| crystal | symmetry | system | functional | remark | result |
|---|---|---|---|---|---|
| YGe$_{2}$TaO$_{8}$ | I-4m2 | - | DFT (PBEsol) | without LO-TO splitting | top zone-centre optical mode 883 cm⁻¹ |
| ZnRb$_{2}$GeTe$_{4}$ | I-42m | - | PBE0 | without LO-TO splitting | top zone-centre optical mode 241 cm⁻¹ |
| Ti$_{2}$W$_{3}$Ta$_{2}$ | R-3m | - | PET-MAD-S 1.6 (machine-learned potential) | - | c$_{44}$ 32.55 GPa; ν$_{VRH}$ 0.388; speed of sound (longitudinal, polycrystalline) 4.004 km s⁻¹; v$_{t}$ (polycrystal) 1.711 km s⁻¹; Θ$_{D}$ (elastic) 225.7 K |
| ThSrBr$_{6}$ | R-3 | -2% (0001) biaxial strain | DFT (PBEsol) | - | lowest zone-centre optic mode frequency (negative when imaginary) 30.85 cm⁻¹; relative permittivity ε$_{r}$ (electronic contribution, averaged over directions) 3.529; zero-frequency electronic refractive index (directional average) 1.879; n$_{e}$ − n$_{o}$ 0.003 |